Computed values

[r2SCAN] rhombohedral C5MoTi4 in R-3m, tungsten-for-titanium substitution (WTi) (site 1 of 2), 1 out of 16: density of states within about 0.4 eV of the Fermi energy = 0.280 states/eV per atom
[r2SCAN] trigonal Au7In3 in P-3c1, mercury-for-gold substitution (HgAu) (next to 7 Au and 3 In), 1 out of 42: substitution energy = 0.50 eV
[LDA] HfVS2Se2, neutral S vacancy (next to 1 Hf and 2 V) in a sheet, 36-atom cell: density of states within about 0.4 eV of the Fermi energy = 0.468 states/eV per atom, spin polarization around the Fermi energy = 36.29 %, cell spin magnetic moment = 7.347 Bohr magnetons, largest local magnetic moment (spin contribution) = 1.287 Bohr magnetons
[PBEsol+DMFT] orthorhombic As2Mn7P2 in Amm2: maximum PM-phase persistent d-shell moment = 3.786 Bohr magnetons, largest unscreened (instantaneous) d-shell local moment = 3.901 Bohr magnetons
[DD-RSH-CAM] rhombohedral BiNaO6Zr2 in R3: calculated widest gap in the density of states around E_F = 5.396 eV, calculated energy separation between the highest filled and lowest empty states = 5.396 eV
[r2SCAN] hexagonal Ge3Sc5 in P6_3/mcm, tin-for-germanium substitution (SnGe), 1 out of 12: density of states within about 0.4 eV of the Fermi energy = 0.584 states/eV per atom
[r2SCAN+D3(BJ)] rhombohedral MoS4Ta in R3m, antimony-for-tantalum substitution (SbTa), 1 out of 4: unit-cell parameter a = 3.291 Å, lattice constant c = 36.63 Å, average nearest-neighbor distance at the 6-coordinate dopant site = 2.591 Å, relative change in volume per atom = 3.135 %
[LDA] tetragonal BiGa2Sb in P-4m2, neutral vacancy on the bismuth sublattice (VBi), pure-element reservoirs, 32-atom supercell (remark: doubtful: it includes the strain energy of another functional's geometry): formation energy = 2.87 eV
[r2SCAN] tetragonal Cs2O4U(100) slab in I4/mmm, 10.9 Å thin film: electron affinity χ = 2.29 eV
[LDA] SrYCuS3 in Cmcm, Sc substituting for Y, 1 in 6 (remark: doubtful: it includes the strain energy of another functional's geometry): substitution energy = 0.47 eV
[r2SCAN] tetragonal B2NiTi2 in P4/mbm, cobalt-for-nickel substitution (CoNi), 1 out of 8: unit-cell parameter a = 5.513 Å, lattice constant c = 3.399 Å, average nearest-neighbor distance at the 4-coordinate dopant site = 2.204 Å, relative change in volume per atom = -0.139 %
[r2SCAN] tetragonal AgLa2Sc(110) slab in P4mm, 5.0 Å thin film: surface energy γ = 0.80 J/m²